[r2SCAN] B3 magnesium sulfide: density = 2.06 g cm⁻³, E_coh per atom = 3.98 eV atom⁻¹ [experiment: MgS (Fm-3m): density 2.7 g/cm³, cohesive energy 185 kcal/mol (six-coordinate structure)]
[r2SCAN+rVV10] Al(OH)2Br·2H2O (C2/c): density = 2.28 g cm⁻³, energy relative to competing phases = 3 meV atom⁻¹, E_coh per atom = 4.05 eV atom⁻¹
[r2SCAN] Br6CdTh (P-31c, No. 163): density = 4.66 g cm⁻³, energy relative to competing phases = 29 meV atom⁻¹, E_coh per atom = 3.49 eV atom⁻¹
[r2SCAN+U] manganese(III) oxide (P-31c, No. 163): density = 5.07 g cm⁻³, energy relative to competing phases = 39 meV atom⁻¹ [experiment: Mn2O3 (cubic, Ia-3): density 4.81 g/cm³]
[r2SCAN] B4CrSc (Cmmm, No. 65): density = 4.32 g cm⁻³, energy relative to competing phases = 8 meV atom⁻¹, E_coh per atom = 6.11 eV atom⁻¹, DOS(E_F) = 0.05 per eV per atom
[r2SCAN+rVV10] Bi2CuI3O2 (P4/nmm, No. 129): density = 7.46 g cm⁻³, energy relative to competing phases = 7 meV atom⁻¹, E_coh per atom = 3.27 eV atom⁻¹
[r2SCAN] Li2O2Zn (P-4m2, No. 115): density = 3.93 g cm⁻³, energy relative to competing phases = 90 meV atom⁻¹, E_coh per atom = 3.84 eV atom⁻¹
[r2SCAN] Lu2O6TiZn (R3, No. 146): density = 7.78 g cm⁻³, E_coh per atom = 6.34 eV atom⁻¹